First-principles data

Crystal; Space group; System; Functional; Result
Pt2CoAl3; P4/mmm; -; hybrid DFT (HSE06); lowest zone-centre optic mode frequency (negative when imaginary) 51.30 cm-1
ordered Rb0.75K0.25I; Cmmm; (001) biaxial strain, ε = -2%; DFT (r2SCAN); "lowest zone-centre optic mode frequency (negative when imaginary) 22.33 cm-1; average ε∞ 2.697; long-wavelength refractive index n∞ averaged over polarisation directions 1.642"
Ni6WZn; P4/mmm; under biaxial strain of +2% in the (001) plane, other dimensions fixed; PET-OMat-S (machine-learned potential); lowest zone-centre optic mode frequency (negative when imaginary) 121.8 cm-1
GaH4Rb; F-43m; -; DFT (r2SCAN); "lowest zone-centre optic mode frequency (negative when imaginary) 38.40 cm-1; average ε∞ 2.516; long-wavelength refractive index n∞ averaged over polarisation directions 1.586; signed birefringence (nε − nω) 0.000"